Formula & Space group & Theory & Shear modulus (Hill average) [GPa] & Young's modulus (Hill average) [GPa] \\
\hline
AgCuF₄ & P2₁/c & PET-MAD-S 1.6+D3(BJ) (machine-learned potential) & 14.90 & 38.79 \\